{"compound": "rutile SnO2", "space_group": "P42/mnm", "system": "Al on Sn's site next to Sb on Sn's site, charge +1, spin 1/2, about C1 symmetry, nucleus: Al with 6 O at 1.85 to 2.12 Å, part of the defect, 2.12 Å from the atom with the most spin", "method": "hybrid DFT (HSE06)", "remark": "the isotropic part lacks core polarization", "principal ²⁷Al hyperfine value (smallest in size) [MHz]": -10.2, "principal ²⁷Al hyperfine value (middle in size) [MHz]": -12.8, "principal ²⁷Al hyperfine value (largest in size) [MHz]": -13.0}
{"compound": "wurtzite GaN", "space_group": "P63mc", "system": "Al on Ga's site next to Ca on Ga's site, charge +1, spin 1, about C1 symmetry, nucleus: Al with 4 N at 1.85 to 1.91 Å, part of the defect, 4.0 Å from the atom with the most spin", "method": "hybrid DFT (HSE06)", "remark": "the isotropic part lacks core polarization", "principal ²⁷Al hyperfine value (smallest in size) [MHz]": -0.62, "principal ²⁷Al hyperfine value (middle in size) [MHz]": -1.17, "principal ²⁷Al hyperfine value (largest in size) [MHz]": -1.24}
{"compound": "wurtzite AlN", "system": "complex of a B substitutional on Al and an O substitutional on N, charge 0, spin 1/2, about Cs symmetry, nucleus: Al with 4 N at 1.88 to 1.93 Å and 1 B at 2.46 Å, 2.46 Å from the atom with the most spin, mean of 2 alike", "method": "hybrid DFT (HSE06)", "remark": "the isotropic part lacks core polarization", "principal ²⁷Al hyperfine value (smallest in size) [MHz]": 0.34, "principal ²⁷Al hyperfine value (middle in size) [MHz]": -16.7, "principal ²⁷Al hyperfine value (largest in size) [MHz]": -17.0}
{"compound": "alpha-Al2O3", "space_group": "R-3c", "system": "Ga on Al's site next to N on O's site, charge 0, spin 1/2, about C1 symmetry, nucleus: Al with 5 O at 1.84 to 2.02 Å and 1 N at 2.01 Å, 2.01 Å from the atom with the most spin", "method": "hybrid DFT (HSE06)", "remark": "the isotropic part lacks core polarization", "principal ²⁷Al hyperfine value (smallest in size) [MHz]": 1.14, "principal ²⁷Al hyperfine value (middle in size) [MHz]": 1.22, "principal ²⁷Al hyperfine value (largest in size) [MHz]": 13.1}
{"compound": "monoclinic ZrO2", "space_group": "P21/c", "system": "Al on Zr's site next to Al on Zr's site, charge -1, spin 1/2, about C1 symmetry, nucleus: Al with 6 O at 1.88 to 2.01 Å, part of the defect, 1.92 Å from the atom with the most spin", "method": "hybrid DFT (HSE06)", "remark": "this charge is never the stable one; the isotropic part lacks core polarization", "principal ²⁷Al hyperfine value (smallest in size) [MHz]": -18.9, "principal ²⁷Al hyperfine value (middle in size) [MHz]": -22.0, "principal ²⁷Al hyperfine value (largest in size) [MHz]": -22.3}
{"compound": "HfZrO4", "space_group": "Pc", "system": "complex of an Al substitutional on Hf and a H interstitial, polar orthorhombic phase, Hf and Zr in alternate (001) planes, charge +1, spin 1/2, about C1 symmetry, nucleus: Al with 6 O at 1.86 to 2.14 Å and 1 H at 2.13 Å, part of the defect, 2.14 Å from the atom with the most spin", "method": "hybrid DFT (HSE06)", "remark": "a lower, rearranged state exists; the isotropic part lacks core polarization", "principal ²⁷Al hyperfine value (smallest in size) [MHz]": -11.1, "principal ²⁷Al hyperfine value (middle in size) [MHz]": -13.9, "principal ²⁷Al hyperfine value (largest in size) [MHz]": -14.1}